{"compound": "Y-Rh-Zn compound YRhZn", "space_group": "Cmcm", "method": "r²SCAN", "Drude plasma energy ħΩ_p [eV]": 4.14, "root mean square (RMS) electron velocity on the Fermi surface [×10⁵ m/s]": 4.95, "λ × ρ0 [×10⁻¹⁶ Ω m²]": 15.3, "ħω_p,min [eV]": 3.31, "largest intraband plasma frequency [eV]": 4.61, "product of resistivity and electron mean free path along the most favourable axis [×10⁻¹⁶ Ω m²]": 12.8}
{"compound": "Ca-Pt-In compound CaPt4In6", "space_group": "P-6m2", "method": "r²SCAN", "Drude plasma energy ħΩ_p [eV]": 5.05, "root mean square (RMS) electron velocity on the Fermi surface [×10⁵ m/s]": 7.24, "λ × ρ0 [×10⁻¹⁶ Ω m²]": 15.3, "ħω_p,min [eV]": 4.02, "largest intraband plasma frequency [eV]": 6.66, "product of resistivity and electron mean free path along the most favourable axis [×10⁻¹⁶ Ω m²]": 9.87}
{"compound": "rubidium copper manganese bromide (Rb3CuMn2Br9)", "space_group": "P-3m1", "method": "r²SCAN+U+rVV10", "Drude plasma energy ħΩ_p [eV]": 1.19, "root mean square (RMS) electron velocity on the Fermi surface [×10⁵ m/s]": 3.33, "λ × ρ0 [×10⁻¹⁶ Ω m²]": 125, "ħω_p,min [eV]": 1.02, "largest intraband plasma frequency [eV]": 1.26, "product of resistivity and electron mean free path along the most favourable axis [×10⁻¹⁶ Ω m²]": 112}
{"compound": "Y-Rh compound Y3Rh4", "space_group": "R-3", "method": "r²SCAN", "Drude plasma energy ħΩ_p [eV]": 2.75, "root mean square (RMS) electron velocity on the Fermi surface [×10⁵ m/s]": 3.18, "λ × ρ0 [×10⁻¹⁶ Ω m²]": 23.0, "ħω_p,min [eV]": 2.72, "largest intraband plasma frequency [eV]": 2.77, "product of resistivity and electron mean free path along the most favourable axis [×10⁻¹⁶ Ω m²]": 22.9}
{"compound": "barium rhodium iridium germanide (Ba2RhIrGe2)", "space_group": "P-4m2", "method": "r²SCAN+rVV10", "Drude plasma energy ħΩ_p [eV]": 2.44, "root mean square (RMS) electron velocity on the Fermi surface [×10⁵ m/s]": 3.86, "λ × ρ0 [×10⁻¹⁶ Ω m²]": 33.5, "ħω_p,min [eV]": 1.68, "largest intraband plasma frequency [eV]": 2.74, "product of resistivity and electron mean free path along the most favourable axis [×10⁻¹⁶ Ω m²]": 27.2}
{"compound": "Ba-Ca-Pd compound BaCa4Pd5", "space_group": "P4/mmm", "method": "r²SCAN", "Drude plasma energy ħΩ_p [eV]": 3.18, "root mean square (RMS) electron velocity on the Fermi surface [×10⁵ m/s]": 5.59, "λ × ρ0 [×10⁻¹⁶ Ω m²]": 29.9, "ħω_p,min [eV]": 3.09, "largest intraband plasma frequency [eV]": 3.35, "product of resistivity and electron mean free path along the most favourable axis [×10⁻¹⁶ Ω m²]": 29.4}
{"compound": "Sc-Ti-Ni compound Sc2TiNi3", "space_group": "Immm", "method": "r²SCAN", "Drude plasma energy ħΩ_p [eV]": 3.64, "root mean square (RMS) electron velocity on the Fermi surface [×10⁵ m/s]": 3.81, "λ × ρ0 [×10⁻¹⁶ Ω m²]": 14.9, "ħω_p,min [eV]": 1.97, "largest intraband plasma frequency [eV]": 4.69, "product of resistivity and electron mean free path along the most favourable axis [×10⁻¹⁶ Ω m²]": 9.85}
{"compound": "Sc-Mg-Pd-Pt compound Sc3Mg3PdPt2", "space_group": "P-62m", "method": "r²SCAN", "Drude plasma energy ħΩ_p [eV]": 3.16, "root mean square (RMS) electron velocity on the Fermi surface [×10⁵ m/s]": 2.74, "λ × ρ0 [×10⁻¹⁶ Ω m²]": 15.9, "ħω_p,min [eV]": 2.52, "largest intraband plasma frequency [eV]": 4.15, "product of resistivity and electron mean free path along the most favourable axis [×10⁻¹⁶ Ω m²]": 8.83}
{"compound": "LaY2Ag2Al7", "space_group": "R-3m", "method": "r²SCAN", "Drude plasma energy ħΩ_p [eV]": 3.65, "root mean square (RMS) electron velocity on the Fermi surface [×10⁵ m/s]": 5.13, "λ × ρ0 [×10⁻¹⁶ Ω m²]": 20.5, "ħω_p,min [eV]": 3.26, "largest intraband plasma frequency [eV]": 3.83, "product of resistivity and electron mean free path along the most favourable axis [×10⁻¹⁶ Ω m²]": 18.4}
{"compound": "LaYCu3", "space_group": "Cmcm", "method": "r²SCAN", "Drude plasma energy ħΩ_p [eV]": 3.63, "root mean square (RMS) electron velocity on the Fermi surface [×10⁵ m/s]": 3.93, "λ × ρ0 [×10⁻¹⁶ Ω m²]": 15.9, "ħω_p,min [eV]": 3.06, "largest intraband plasma frequency [eV]": 4.33, "product of resistivity and electron mean free path along the most favourable axis [×10⁻¹⁶ Ω m²]": 11.2}
{"compound": "Ba-Pt-Cu compound BaPtCu2", "space_group": "R3m", "method": "r²SCAN", "Drude plasma energy ħΩ_p [eV]": 4.77, "root mean square (RMS) electron velocity on the Fermi surface [×10⁵ m/s]": 6.48, "λ × ρ0 [×10⁻¹⁶ Ω m²]": 14.9, "ħω_p,min [eV]": 2.93, "largest intraband plasma frequency [eV]": 5.46, "product of resistivity and electron mean free path along the most favourable axis [×10⁻¹⁶ Ω m²]": 11.6}
{"compound": "Sr-Ag-In compound Sr2Ag2In", "space_group": "C2/m", "method": "r²SCAN", "Drude plasma energy ħΩ_p [eV]": 3.00, "root mean square (RMS) electron velocity on the Fermi surface [×10⁵ m/s]": 3.94, "λ × ρ0 [×10⁻¹⁶ Ω m²]": 23.6, "ħω_p,min [eV]": 2.27, "largest intraband plasma frequency [eV]": 3.63, "product of resistivity and electron mean free path along the most favourable axis [×10⁻¹⁶ Ω m²]": 16.5}
{"compound": "La6Ir3Au2", "space_group": "C2/m", "method": "r²SCAN", "Drude plasma energy ħΩ_p [eV]": 2.24, "root mean square (RMS) electron velocity on the Fermi surface [×10⁵ m/s]": 3.34, "λ × ρ0 [×10⁻¹⁶ Ω m²]": 35.2, "ħω_p,min [eV]": 1.96, "largest intraband plasma frequency [eV]": 2.42, "product of resistivity and electron mean free path along the most favourable axis [×10⁻¹⁶ Ω m²]": 29.0}
{"compound": "Ca2Ir5InSi2", "space_group": "P4/mbm", "method": "r²SCAN", "Drude plasma energy ħΩ_p [eV]": 3.71, "root mean square (RMS) electron velocity on the Fermi surface [×10⁵ m/s]": 5.45, "λ × ρ0 [×10⁻¹⁶ Ω m²]": 20.3, "ħω_p,min [eV]": 2.75, "largest intraband plasma frequency [eV]": 5.12, "product of resistivity and electron mean free path along the most favourable axis [×10⁻¹⁶ Ω m²]": 10.9}
{"compound": "dysprosium iridium telluride (Dy7Ir2Te2)", "space_group": "Imm2", "method": "r²SCAN", "Drude plasma energy ħΩ_p [eV]": 1.38, "root mean square (RMS) electron velocity on the Fermi surface [×10⁵ m/s]": 1.83, "λ × ρ0 [×10⁻¹⁶ Ω m²]": 52.9, "ħω_p,min [eV]": 0.86, "largest intraband plasma frequency [eV]": 2.01, "product of resistivity and electron mean free path along the most favourable axis [×10⁻¹⁶ Ω m²]": 28.4}
{"compound": "Sr-Pd-In compound Sr12Pd5In", "space_group": "Immm", "method": "r²SCAN", "Drude plasma energy ħΩ_p [eV]": 1.87, "root mean square (RMS) electron velocity on the Fermi surface [×10⁵ m/s]": 2.47, "λ × ρ0 [×10⁻¹⁶ Ω m²]": 39.4, "ħω_p,min [eV]": 1.78, "largest intraband plasma frequency [eV]": 1.92, "product of resistivity and electron mean free path along the most favourable axis [×10⁻¹⁶ Ω m²]": 36.6}